Computed values

Calculations on Mg and Si co-doped wurtzite AlN (16.7% and 16.7% of cation sites, respectively) ((0001) film, +3% biaxial strain, one Al$_{32}$Mg$_{8}$Si$_{8}$N$_{48}$ SQS) with r²SCAN+rVV10 (remark: this method missed its lab check) yield a basal-plane high-frequency permittivity ε$_{∞}$,11, 3 ∥ c of 4.33 and an electronic contribution-only relative permittivity ε$_{∞}$,33, 3 ∥ c of 4.45.